Task: estimate the r²SCAN result for orthorhombic Sc3Co2Zn9 in Immm, #71.
Answer: largest sphere-integrated spin magnetic moment 1.42 Bohr magnetons

Q: What does r2SCAN+rVV10 give for rhombohedral MnSeS in R3m, #160?
A: The largest sphere-integrated spin magnetic moment is 3.02 Bohr magnetons.

Task: estimate the r2SCAN+U result for orthorhombic Cs2CoSiO4 in Cmc2_1, #36.
Answer: largest sphere-integrated spin magnetic moment 2.47 Bohr magnetons and energy of the lowest competing magnetic order relative to the lowest altermagnetic order -0.8 meV per magnetic atom

Task: estimate the r²SCAN result for FeCuP in P4/nmm.
Answer: largest sphere-integrated spin magnetic moment 1.33 Bohr magnetons